cubic AsMgNa [#216] / r2SCAN0 / theoretical bandgap 2.69 eV
L12 NbRu3 [#221], -1.6% biaxial strain in the (111) plane / r2SCAN+rVV10 / atomic volume 14.2 Å^3/atom
tetragonal BaNaNb2O6 [#123] / WC / density of states within about 0.2 eV of the Fermi energy 0.179 states/eV per atom
Zr3Co6Al2In [Immm] / rVV10 (remark: doubtful: it includes the strain energy of another functional's geometry) / E_f -0.44 eV per atom
tetragonal Ca2NNiPt [#123] / PET-OMat-S (machine-learned potential) / Hill shear modulus 44.59 GPa / polycrystalline Young's modulus (Hill) 113.9 GPa / stiffness matrix element C11 136.1 GPa / stiffness matrix element C12 34.70 GPa / stiffness matrix element C13 46.38 GPa / stiffness matrix element C33 287.6 GPa
VZn5 [Cmmm] / r2SCAN meta-GGA / atomic volume 13.8 Å^3/atom
A15 GeV3 [#223], +2.4% uniaxial strain along [110] / DFT-LDA / density of states within about 0.2 eV of the Fermi energy 1.447 states/eV per atom / strain-induced change in total energy 1.665 meV/atom / applied uniaxial stress (σ > 0 for tension) 3.908 GPa
NaY2AgSe4 [P2/m], at 4 GPa / DD-r2SCANH / theoretical bandgap 2.63 eV
TaNb5 [Cmmm] / MS1 / theoretical bandgap 0.00 eV
orthorhombic ordered In0.6Ga0.4P0.2As0.8 [#44] / DD-PBE0 / theoretical bandgap 0.35 eV
MnAlSi [I4mm] / BEEF-vdW (remark: doubtful) / electron band mass 1.04 m₀
cubic CuIrSc2 [#225], +1.6% biaxial strain in the (110) plane / HSE06 hybrid DFT / theoretical bandgap 0.00 eV